Computed values

Calculations on Al2BaSi2Sr [P-3m1] with DFT (r2SCAN) yield an ε″ (interband, 3 eV) of 13 and an ε″ (interband, 5 eV) of 7.4.

With DFT (r2SCAN), we obtain for Sc6NiGe2 [P-62m] an ε″ (interband, 0.5 eV) of 41, an ε″ (interband, 0.75 eV) of 26, an ε″ (interband, 1 eV) of 33, an ε″ (interband, 1.25 eV) of 23, an ε″ (interband, 1.5 eV) of 19 and an ε″ (interband, 2 eV) of 11.